Computed values

InGeCrF6 (P3), +0.75% uniaxial strain along [11-20] / rVV10 / lowest optical phonon frequency at Γ (imaginary shown as negative): 52.01 cm-1
BaPdPt2O6 (Cmmm) / MACE-MPA-0 (machine-learned potential) / lowest optical phonon frequency at Γ (imaginary shown as negative): 71.74 cm-1
3R-MoSe2, uniaxially strained by +0.75% along [11-20] / rev-vdW-DF2 / lowest optical phonon frequency at Γ (imaginary shown as negative): 164.5 cm-1
rutile SnO2 (P4_2/mnm), ε = +1.6% along [110], all other strain components zero / rigid-ion Morse (force field) / lowest optical phonon frequency at Γ (imaginary shown as negative): 169.4 cm-1
RbSbF6 (R-3) / PBEsol / lowest optical phonon frequency at Γ (imaginary shown as negative): 31.15 cm-1
2H-WSe2 (P63/mmc) / HSE06+D3 / lowest optical phonon frequency at Γ (imaginary shown as negative): 20.77 cm-1
PbCdSSe (P63mc), on the lattice of HgCdSSe / BEEF-vdW / lowest optical phonon frequency at Γ (imaginary shown as negative): -30.33 cm-1
TiNbMoAl5 (P4/mmm) / HSE06 / lowest optical phonon frequency at Γ (imaginary shown as negative): 142.6 cm-1
LaSc4 (I4/mmm), uniaxially strained by -1.2% along [001] / SevenNet-l3i5 (machine-learned potential) / lowest optical phonon frequency at Γ (imaginary shown as negative): 63.03 cm-1
AlAsO4 (P3_121) / PBEsol / lowest optical phonon frequency at Γ (imaginary shown as negative): 45.91 cm-1 / average ε∞: 2.731 / orientationally averaged refractive index in the long-wavelength limit: 1.653 / birefringence Δn (ne − no): 0.016 [expt.: refractive index 1.596 (trigonal, at 589.6 nm)]
Ti3RePd2 (P4/mmm) / HISS / lowest optical phonon frequency at Γ (imaginary shown as negative): 60.43 cm-1
TiPt2Ag (I4/mmm) / r²SCAN / lowest optical phonon frequency at Γ (imaginary shown as negative): 116.8 cm-1 / basal-plane ρe-ph at room temperature: 14.94 uOhm cm / e-ph resistivity at room temperature (I ∥ c): 6.567 uOhm cm / λep: 0.177 / electronic mean free path at room temperature: 13.06 nm
Cu2SnSiS4 (I-42m), using the Cu2CoSiS4 cell parameters / PBEsol / lowest optical phonon frequency at Γ (imaginary shown as negative): -105.0 cm-1
TaVMoIr (F-43m) / PET-OMat-S (machine-learned potential) / lowest optical phonon frequency at Γ (imaginary shown as negative): 139.6 cm-1
YMn2Cu (R3m), using the YMn2Zn cell parameters / PBEsol (remark: doubtful) / lowest optical phonon frequency at Γ (imaginary shown as negative): 118.3 cm-1
Ca2Zn4S2TeSe3 (C2) / r²SCAN / lowest optical phonon frequency at Γ (imaginary shown as negative): 51.48 cm-1 / average ε∞: 5.468 / orientationally averaged refractive index in the long-wavelength limit: 2.338
InGa3PBi3 (Amm2) / PET-MAD-S 1.6 (machine-learned potential) (remark: metallic, and in good metals electrons carry most of the heat; the lattice part leaves out scattering by electrons, so may be too high) / lowest optical phonon frequency at Γ (imaginary shown as negative): 16.59 cm-1 / mean phonon thermal conductivity κph at a temperature of 300 K: 1.529 W/m·K / average lattice thermal conductivity of the isotopically pure crystal at room temperature: 1.533 W/m·K
Cu2GeSSe2 (Cmc21), +2.4% biaxial strain in the (010) plane / MACE-MPA-0 (machine-learned potential) / lowest optical phonon frequency at Γ (imaginary shown as negative): 48.33 cm-1
SiO2 (P6_322), uniaxially strained by +2.4% along [0001] / Vashishta (force field) / lowest optical phonon frequency at Γ (imaginary shown as negative): -75.80 cm-1
HfZrMoCu (F-43m) / HSE06 / lowest optical phonon frequency at Γ (imaginary shown as negative): 150.6 cm-1
In3GaP3As (Cm), ε_biax = +1.2% in the (001) plane / PBEsol / lowest optical phonon frequency at Γ (imaginary shown as negative): 49.24 cm-1
TiAg3 (P6_3/mmc), ε_biax = -2% in the (0001) plane / EAM (force field) / lowest optical phonon frequency at Γ (imaginary shown as negative): 72.22 cm-1
ErSi2 (P6/mmm) / PBEsol (remark: not the ground state) / lowest optical phonon frequency at Γ (imaginary shown as negative): 120.8 cm-1
Zn2Ge (Fm-3m), using the Zn2Si cell parameters / HSE06 / lowest optical phonon frequency at Γ (imaginary shown as negative): 145.9 cm-1